Q: What does r2SCAN+rVV10 give for the reaction HfCp2Cl2 → Hf(C5H5)2Cl* + Cl* (HfCp2Cl2 = dichlorobis(cyclopentadienyl)hafnium) on Cu2O(100) with a bridging OH density of 5.6 nm⁻², as a model of the native oxide on Cu (cell footprint 1.43 nm²)?
A: The dTS(Hf–O) of the bond formed in the reaction is 2.15 Å, the dTS(Cl–Cu) of the bond formed in the reaction is 2.59 Å, the Hf–Cl separation at the saddle point for the bond that breaks is 3.38 Å and the lower bound on the magnitude of the imaginary vibrational frequency at the transition state is 19 cm-1.

Task: estimate the r2SCAN+rVV10 result for the reaction HfCp2Me2 → Hf(C5H5)2Me* + Me* (HfCp2Me2 = bis(cyclopentadienyl)dimethylhafnium) on amorphous Al2O3 with 7.2 OH per nm² (1.11 nm² cell) (remark: one patch of a glass that a learned potential made; other bonds change too; the slab has a lower form).
Answer: dTS(Hf–O) of the bond formed in the reaction 2.32 Å, dTS(C–Al) of the bond formed in the reaction 2.20 Å, Hf–C separation at the saddle point for the bond that breaks 2.54 Å and lower bound on the magnitude of the imaginary vibrational frequency at the transition state 532 cm-1

Task: estimate the r2SCAN+rVV10 result for the reaction HfCp(OMe)3 → Hf(C5H5)(OMe)2* + OMe* (HfCp(OMe)3 = (cyclopentadienyl)trimethoxohafnium) on bare TiN(100) (1.16 nm² cell) (remark: crowded by its periodic images).
Answer: Hf–O separation at the saddle point for the bond that breaks 3.32 Å, lower bound on the magnitude of the imaginary vibrational frequency at the transition state 138 cm-1 and ZPE correction to the transition-state energy, relative to the separated reactants 0.03 eV

Q: What does r2SCAN+rVV10 give for the reaction HfCl4 → HfCl3* + Cl* (opening one of the surface's Si-O bonds) on α-cristobalite SiO2(101) surface with 4.9 Cl atoms per nm² (cell footprint 1.63 nm²)?
A: The dTS(Hf–O) of the bond formed in the reaction is 2.14 Å, the dTS(Cl–Si) of the bond formed in the reaction is 2.21 Å, the Hf–Cl separation at the saddle point for the bond that breaks is 2.71 Å, the O–Si separation at the saddle point for the bond that breaks is 2.31 Å, the lower bound on the magnitude of the imaginary vibrational frequency at the transition state is 121 cm-1 and the ZPE correction to the transition-state energy, relative to the separated reactants is 0.00 eV.

Q: What does r2SCAN+rVV10 give for the reaction Hf(NO3)4 → Hf(NO3)3* + NO3* on hydroxylated monoclinic ZrO2(-111), with 4.5 bridging OH per nm² (1.33 nm² cell)?
A: The dTS(Hf–O) of the bond formed in the reaction is 2.02 Å, the dTS(O–Zr) of the bond formed in the reaction is 3.22 Å, the shorter of the two scissile hafnium–oxygen bond distances at the transition state is 4.65 Å, the longer of the two scissile Hf–O bond lengths in the TS geometry is 6.50 Å, the lower bound on the magnitude of the imaginary vibrational frequency at the transition state is 73 cm-1 and the ZPE correction to the transition-state energy, relative to the separated reactants is 0.01 eV.

Q: What does r2SCAN+rVV10 give for the reaction HfCl4 → HfCl3* + Cl* (dissociative adsorption) on m-HfO2(-111) (clean) (cell cross-section 1.31 nm² parallel to the surface)?
A: The d(Hf–O) at the TS (bond formed) is 1.94 Å, the d(Cl–Hf) at the TS (bond formed) is 3.06 Å, the R(Hf-Cl) in the transition-state geometry, bond broken is 2.60 Å and the lower bound on the imaginary vibrational wavenumber of the transition state is 71 cm-1.

Q: What does r2SCAN+rVV10 give for the reaction HfCp(OMe)3 → Hf(C5H5)(OMe)2* + OMe* (HfCp(OMe)3 = (cyclopentadienyl)trimethoxohafnium) on amorphous WO3 surface bearing 4.1 OH groups per square nanometer, a model of the native oxide on W metal (cell footprint 1.46 nm²) (remark: one patch of a glass that a learned potential made; other bonds change too)?
A: The dTS(Hf–O) of the bond formed in the reaction is 2.19 Å, the dTS(O–W) of the bond formed in the reaction is 1.92 Å, the Hf–O separation at the saddle point for the bond that breaks is 2.74 Å and the lower bound on the magnitude of the imaginary vibrational frequency at the transition state is 48 cm-1.